With DFT-PBEsol, we obtain for BaSrZrPbO6 [P42/mmc] an electron effective mass m* of 0.30 mₑ.
Calculations on an atomically thin sheet of chloromagnesite (anhydrous magnesium chloride) (3 layers) with GLLB-SC yield an electron effective mass m* of 0.40 mₑ.